Calculated properties

Compound & Symmetry & System & Theory & DMFT magnetic-ion character of the band-edge states (lesser of the two edge values, 0 if there is no gap or a broad band defines it) [%] \\
\hline
VMn6C3 & P63mc & double counting: fixed, bands: pbesol, kelvin: 600 & PBEsol+DMFT at 600 K with a fixed double counting & 0.00 \\
CoNZr$_{2}$ & Cmcm & double counting: fixed, bands: pbesol, kelvin: 600 & PBEsol+DMFT at 600 K with a fixed double counting & 0.00 \\
Fe$_{4}$Si$_{6}$Y$_{3}$ & Cmmm & u: 6.1, double counting: fixed, bands: r2scan, kelvin: 600 & r2SCAN+DMFT at 600 K with U = 6.1 eV and a fixed double counting & 0.00 \\
Ti4N5 & I4/m & - & r2SCAN+DMFT at 600 K with a fixed double counting & 0.00 \\